{"compound": "Sc2Ni3Ge", "space_group": "P63/mmc", "method": "r2SCAN meta-GGA", "near-Fermi-level density of states (DOS, window half-width ≈ 0.4 eV) [states/eV per atom]": 0.571}
{"compound": "La3InO3", "space_group": "C2/m", "system": "neutral O interstitial, 28-atom cell", "method": "HSE06 hybrid DFT", "remark": "doubtful: the cell may not be fully relaxed", "near-Fermi-level density of states (DOS, window half-width ≈ 0.4 eV) [states/eV per atom]": 0.260}
{"compound": "Ta2W3S8Se2", "space_group": "P1", "system": "vanadium substitutional on Ta (site 2 of 2), 1 in every 4 substituted", "method": "N12", "near-Fermi-level density of states (DOS, window half-width ≈ 0.4 eV) [states/eV per atom]": 0.286}
{"compound": "Pb2Si", "space_group": "Fm-3m", "method": "WC", "remark": "doubtful", "near-Fermi-level density of states (DOS, window half-width ≈ 0.4 eV) [states/eV per atom]": 0.477}
{"compound": "TaB2", "space_group": "P-3m1", "system": "Mg_Ta, 1 in every 18 substituted", "method": "DFT (PBEsol)", "near-Fermi-level density of states (DOS, window half-width ≈ 0.4 eV) [states/eV per atom]": 0.296}
{"compound": "Sc4BiS2", "space_group": "P21/m", "method": "mBEEF", "near-Fermi-level density of states (DOS, window half-width ≈ 0.4 eV) [states/eV per atom]": 0.533}
{"compound": "Ni6SiSb", "space_group": "P4/mmm", "system": "Sn_Si, 1 in every 4 substituted", "method": "DFT (PBEsol)", "near-Fermi-level density of states (DOS, window half-width ≈ 0.4 eV) [states/eV per atom]": 0.635}
{"compound": "Cr4GeC2P", "space_group": "P-6m2", "system": "As_P, 1 in every 4 substituted", "method": "HSE06 hybrid DFT", "near-Fermi-level density of states (DOS, window half-width ≈ 0.4 eV) [states/eV per atom]": 0.253, "spin polarisation near the Fermi level [%]": 1.41, "total spin moment per cell [μ_B]": 41.22, "maximum spin magnetic moment on a single atom [μ_B]": 2.680}
{"compound": "Ru3CoNi2Al6", "space_group": "I4/mmm", "method": "r²SCAN-L", "near-Fermi-level density of states (DOS, window half-width ≈ 0.4 eV) [states/eV per atom]": 0.264}
{"compound": "Nb3In", "space_group": "Pm-3n", "method": "SCAN", "near-Fermi-level density of states (DOS, window half-width ≈ 0.4 eV) [states/eV per atom]": 1.231}
{"compound": "MgScPt", "space_group": "P31m", "method": "HSE06 hybrid DFT", "near-Fermi-level density of states (DOS, window half-width ≈ 0.4 eV) [states/eV per atom]": 0.566}
{"compound": "Y4CSeS2", "space_group": "P2/m", "system": "I_S (site 2 of 2), 1 in every 8 substituted", "method": "DFT-LDA", "near-Fermi-level density of states (DOS, window half-width ≈ 0.4 eV) [states/eV per atom]": 0.307}
{"compound": "IrCuS3", "space_group": "C2/m", "method": "optPBE-vdW", "near-Fermi-level density of states (DOS, window half-width ≈ 0.4 eV) [states/eV per atom]": 0.513}
{"compound": "Mg8AuAl2", "space_group": "Immm", "system": "neutral V_Au, simulation box of 44 atoms", "method": "HISS", "near-Fermi-level density of states (DOS, window half-width ≈ 0.4 eV) [states/eV per atom]": 0.299}
{"compound": "Sc2Pd8Te", "space_group": "P4/mmm", "method": "HISS", "near-Fermi-level density of states (DOS, window half-width ≈ 0.4 eV) [states/eV per atom]": 0.213}
{"compound": "TiSi2", "space_group": "P3212", "system": "Bi_Ti, 1 in every 9 substituted", "method": "DFT-LDA", "near-Fermi-level density of states (DOS, window half-width ≈ 0.4 eV) [states/eV per atom]": 0.421}
{"compound": "WRh3", "space_group": "C2/m", "system": "neutral W-on-Rh antisite (site 2 of 3), 32-atom cell", "method": "r2SCAN meta-GGA", "near-Fermi-level density of states (DOS, window half-width ≈ 0.4 eV) [states/eV per atom]": 0.708}
{"compound": "Ta5B2Ge", "space_group": "Fmmm", "system": "Zr substituting for Ta (4-fold site), 1 in 20", "method": "HISS", "near-Fermi-level density of states (DOS, window half-width ≈ 0.4 eV) [states/eV per atom]": 0.275}
{"compound": "Ta2NbSb", "space_group": "P42/mmc", "system": "Ti_Nb, 1 in every 8 substituted", "method": "DFT (PBEsol)", "near-Fermi-level density of states (DOS, window half-width ≈ 0.4 eV) [states/eV per atom]": 0.672}
{"compound": "Ba4Cu3O6Se", "space_group": "Im-3m", "system": "neutral O_i, simulation box of 28 atoms", "method": "r2SCAN meta-GGA", "near-Fermi-level density of states (DOS, window half-width ≈ 0.4 eV) [states/eV per atom]": 0.151}
{"compound": "Ge2Si5C", "space_group": "P3m1", "system": "neutral Ge_Si (site 2 of 5), simulation box of 32 atoms", "method": "GFN1-xTB (tight binding)", "near-Fermi-level density of states (DOS, window half-width ≈ 0.4 eV) [states/eV per atom]": 0.166}
{"compound": "In3AlAsSb3", "space_group": "P3m1", "system": "S_As, 1 in every 4 substituted", "method": "DFT (PBEsol)", "near-Fermi-level density of states (DOS, window half-width ≈ 0.4 eV) [states/eV per atom]": 0.111}
{"compound": "RhCoZnAl", "space_group": "F-43m", "system": "neutral V_Zn, simulation box of 32 atoms", "method": "OFR2", "near-Fermi-level density of states (DOS, window half-width ≈ 0.4 eV) [states/eV per atom]": 0.776}
{"compound": "IrPtGe2", "space_group": "P21/m", "system": "neutral Pt vacancy, 32-atom cell", "method": "HSE06 hybrid DFT", "near-Fermi-level density of states (DOS, window half-width ≈ 0.4 eV) [states/eV per atom]": 0.158}